DFT results

2H-AlN, W incorporated on the Al sublattice, charge +1, spin 1, about C3v symmetry, nucleus: Al with 4 N at 1.86 to 1.92 Å, 2.96 Å from the atom with the most spin, mean of 3 alike by HSE06 → quadrupole coupling constant C_Q(²⁷Al) 6.04 MHz, EFG asymmetry (V_xx − V_yy)/V_zz 0.81, site spin magnetisation (Voronoi-cell integration) 0.015 electrons, s-orbital spin population in the atom's PAW sphere 0.004 electrons, integrated p spin density inside the atomic PAW sphere 0.002 electrons, d contribution to the site's PAW-sphere spin magnetisation 0.003 electrons
corundum (Al2O3), complex formed by Hf incorporated on the Al sublattice and Mg incorporated on the Al sublattice, charge -1, spin 1/2, about C3 symmetry, nucleus: Al with 6 O at 1.82 to 2.00 Å, 2.9 Å from the atom with the most spin, mean of 3 alike by DD-PBE0 on HSE06 geometries → quadrupole coupling constant C_Q(²⁷Al) 4.12 MHz, site spin magnetisation (Voronoi-cell integration) 0.003 electrons